Simulation summary

Q: What does PBEsol give for RhBe2 (space group I4/mmm)?
A: The formation enthalpy is -0.52 eV atom⁻¹.

Task: estimate the r²SCAN+rVV10 result for TlI5 (space group P-1).
Answer: formation enthalpy -0.20 eV atom⁻¹